Calculated properties

We ran ωB97M-V/C-PCM//B3LYP-D4 on the wet-etch step in which HF and H₃O⁺ in water jointly break the Ti-O bond of the TiO₂ cluster model Ti(OH)₂F-OTi(OH)₃ (3 more waters included explicitly, 1 mol dm⁻³ etchant with its components already associated, metal first takes up the new ligand) (remark: this method missed its lab check; includes the metal's uptake of water; the metal may hold too few waters; forms with a further bridge, which can be much lower, were left out) and found that its G_rel of the reactant complex (RC) at 25 °C, with the infinitely separated reactants set to zero is 10.7 kJ/mol, its Gibbs free energy of the first intermediate (bond intact, new non-water ligand on the metal) relative to the separated reactants at 25 °C is -83.4 kJ/mol, its Gibbs energy ΔG of transition state 2 (transfer of hydrogen) relative to the infinitely separated reactants at 25 °C is -36.4 kJ/mol, its ΔG of the second intermediate vs. separated reactants (bond intact, new ligand other than H2O on the metal, 25 °C) is -51.3 kJ/mol, its Gibbs free energy of TS3 (Ti-O bond cleavage) relative to the separated reactants at 25 °C is -14.6 kJ/mol and its Gibbs free energy of the product complex relative to the separated reactants at 25 °C is -44.9 kJ/mol.
When an O atom (bonded to 1 Ga and 3 Zn at 1.86 to 2.23 Å) in In-Ga-Zn oxide (amorphous, 1:3:6 metal atomic ratio) (pristine structure from quench run 1) is calculated with HSE06 on r²SCAN geometries (remark: such values missed their lab check; a learned potential made the glass), the C_Q (e²qQ/h) of ¹⁷O is -3.33 MHz.
When an O atom (bonded to 2 In and 2 Zn; 3.07 Å from the defect) at an O vacancy holding one H (charge +1; as H on metal; the missing O was bonded to 2 Ga and 1 Zn; nearest metals Ga at 1.8 Å, Zn at 2.1 Å, Ga at 2.3 Å, Zn at 2.9 Å and In at 3.2 Å) in amorphous In-Ga-Zn oxide (In:Ga:Zn = 2:1:2) is calculated with HSE06 on r²SCAN geometries (remark: such values missed their lab check; a learned potential made the glass), the C_Q (e²qQ/h) of ¹⁷O is -3.32 MHz.
We ran r²SCAN ΔSCF on HSE06 geometries on an O atom (bonded to 2 Si at 1.62 to 1.64 Å with an angle of 138°; 2.7 Å from the defect's centre; 0.5 Å into the Si from the interface) at interstitial H (charge +1; 2.5 Å into the Si from the interface) in a stack of structural model 2 of SiO₂ on (001)-oriented Si (remark: atoms' shifts narrowly missed their lab check; one small model of the interface; includes this model's interface dipole) and found that its O 1s chemical shift from the average binding energy in the bulk-like region of the amorphous SiO₂ in the absence of the defect is -0.65 eV.